SrP$_{2}$ in P2$_{1}$/c, #14, As$_{P}$, 4e site at (0.43, 0.6, 0.28), most favorable growth conditions for the defect / r²SCAN with HSE06 band edges / formation energy (E$_{F}$ = E$_{g}$/2): 0.13 eV
MgK$_{2}$H$_{4}$ in I4/mmm, #139, Cu$_{Mg}$, in equilibrium with the competing phases the host would decompose into / r²SCAN with HSE06 band edges (remark: further charges may be stable) / formation energy (E$_{F}$ = E$_{g}$/2): 2.49 eV
Zn$_{3}$MgSe$_{4}$ in I-42m, #121, Mg$_{Zn}$, Wyckoff 4d, x = 0, y = 0.5, z = 0.25, most favourable chemical potentials for this defect / r²SCAN with HSE06 band edges / formation energy (E$_{F}$ = E$_{g}$/2): 0.01 eV
ScYSe$_{3}$ in C2/m, #12, F$_{Se}$, Wyckoff 4i, x = 0.25, y = 0, z = 0.74, growth conditions giving the defect its lowest formation energy / r²SCAN+rVV10 with HSE06 band edges / formation energy (E$_{F}$ = E$_{g}$/2): 0.43 eV